First-principles data

When FeCo₂ (101̄0) (P3̄m1, #164) (10.2 Å film) is calculated with DFT-r2SCAN, the average DOS within approximately ±0.2 eV of the Fermi level is 0.692 states/eV per atom, the spin polarization near EF is -60.22 % and the largest atomic spin magnetic moment is 3.189 Bohr magnetons.

We ran optB88-vdW on the (001) surface of TaW4Mo (P21/m) (15.5 Å film) and found that its average DOS within approximately ±0.2 eV of the Fermi level is 0.570 states/eV per atom.

We ran DFT-r2SCAN on HfGaAl (P4/nmm) and found that its average DOS within approximately ±0.2 eV of the Fermi level is 0.362 states/eV per atom.

We ran DFT-r2SCAN on the (10-10) surface of AuCu5 (P-62m) (15.6 Å film) (remark: doubtful) and found that its average DOS within approximately ±0.2 eV of the Fermi level is 0.296 states/eV per atom.

We ran DFT-HSE06 on Pd₈In (110) (I4/mmm, #139) (17.6 Å film) and found that its average DOS within approximately ±0.2 eV of the Fermi level is 0.817 states/eV per atom.

We ran DFT-HSE06 on the (110) surface of IrPtSi (F-43m) (8.0 Å film) and found that its average DOS within approximately ±0.2 eV of the Fermi level is 0.384 states/eV per atom.

When Y₂RhAl₄Ge₂ (100) (I4/mmm, #139) (8.3 Å film) is calculated with DFT-HSE06, the average DOS within approximately ±0.2 eV of the Fermi level is 0.390 states/eV per atom.

We ran DFT-r2SCAN on Ti₂IrO₅ (100) (C2/m, #12) (9.6 Å film) and found that its average DOS within approximately ±0.2 eV of the Fermi level is 0.207 states/eV per atom and its largest atomic spin magnetic moment is 0.094 Bohr magnetons.

We ran SG4 on Ce₂Ru₂Al (Cmce, #64) and found that its average DOS within approximately ±0.2 eV of the Fermi level is 1.553 states/eV per atom.

When a sheet of GaAl₃N₃Sb (P3m1, #156) (2 layers) is calculated with DFT-PBEsol (remark: doubtful), the average DOS within approximately ±0.2 eV of the Fermi level is 0.206 states/eV per atom.

We ran DFT-HSE06 on the (110) surface of Ti5Pd3 (P4/mmm) (10.2 Å film) and found that its average DOS within approximately ±0.2 eV of the Fermi level is 0.484 states/eV per atom.

When Sc3PdAl3Si2 (P-62m) is calculated with DFT-r2SCAN, the average DOS within approximately ±0.2 eV of the Fermi level is 0.379 states/eV per atom.

When the (100) surface of ZnAl (P4/nmm) (7.0 Å film) is calculated with DFT (LDA) (remark: doubtful), the average DOS within approximately ±0.2 eV of the Fermi level is 0.408 states/eV per atom.

We ran DFT-HSE06 on the (001) surface of Co4CuSe8 (F-43m) (14.6 Å film) and found that its average DOS within approximately ±0.2 eV of the Fermi level is 0.307 states/eV per atom.

We ran OFR2 on the (100) surface of PdAu3In2 (C2/m) (12.0 Å film) and found that its average DOS within approximately ±0.2 eV of the Fermi level is 0.329 states/eV per atom.

We ran DFT-HSE06 on Sc₄PdAg₃ (110) (P4/mmm, #123) (9.4 Å film) (remark: doubtful: the k-mesh, or the interpolation on it, may be too coarse) and found that its average DOS within approximately ±0.2 eV of the Fermi level is 0.622 states/eV per atom.

We ran r2SCAN+rVV10 on LaRhNiP₂ (P4/nmm, #129) and found that its average DOS within approximately ±0.2 eV of the Fermi level is 0.347 states/eV per atom.

When PdSn (112̄0) (P6₃/mmc, #194) (6.1 Å film) is calculated with DFT-r2SCAN, the average DOS within approximately ±0.2 eV of the Fermi level is 0.448 states/eV per atom.

When MgZnGa (112̄0) (P6̄m2, #187) (6.5 Å film) is calculated with DFT-r2SCAN, the average DOS within approximately ±0.2 eV of the Fermi level is 0.327 states/eV per atom.

We ran r2SCAN+D3(BJ)-ATM on MgScGa (P6̄2m, #189) and found that its average DOS within approximately ±0.2 eV of the Fermi level is 0.211 states/eV per atom.

We ran DFT (LDA) on the (0001) surface of TiMo4 (R-3m) (18.1 Å film) and found that its average DOS within approximately ±0.2 eV of the Fermi level is 0.663 states/eV per atom.

When Zr₆GaBi₂ (101̄0) (P6̄2m, #189) (13.3 Å film) is calculated with DFT-PBEsol, the average DOS within approximately ±0.2 eV of the Fermi level is 0.959 states/eV per atom.

When a (110) film of Mg₂ZrTi (about 8 Å thick, with Ag for the outermost Mg) is calculated with DFT-HSE06 (remark: doubtful: the cells may be in different spin or electronic states, so their differences needn't come from the stated change), the average DOS within approximately ±0.2 eV of the Fermi level is 0.589 states/eV per atom.

When Mg₄Co (001) (C2/c, #15) (7.8 Å film) is calculated with DFT-PBEsol, the average DOS within approximately ±0.2 eV of the Fermi level is 0.604 states/eV per atom, the spin polarization near EF is -6.33 % and the largest atomic spin magnetic moment is 0.977 Bohr magnetons.